First-principles data

crystal & symmetry & case & method & remark & result \\
\hline
gallium aluminum arsenide (GaAlAs$_{2}$) & Pm & neutral native As interstitial (As$_{i}$), periodic cell with 48 atoms & GW (G₀W₀@r²SCAN) & - & calculated maximum gap around the Fermi energy 0.857 eV \\
zirconium lead oxide (ZrPbO$_{4}$) & I4$_{1}$/a & (110) face, 3.7 Å slab & SOGGA & doubtful: it includes the strain energy of another functional's geometry & specific surface energy 0.91 J m-2 \\